Computed values

Crystal; Space group; Method; ΔE_mix vs. Pca21 IrAsTe and Pca21 IrSbTe [meV per atom]
Ir4SbAs3Te4; P1; PBEsol; 18.28